ordered Na0.5Li0.5TbSe2 in Imma
functional: r2SCAN shifted to the HSE06 gap
remark: 4f levels left out
theoretical onset above band gap: 0.75 eV
onset of direct absorption at 10 per μm: 3.45 eV
direct absorption at 589 nm: 0.00 per μm
efficiency of an ideal solar cell 0.5 μm thick by direct absorption: 5.7 %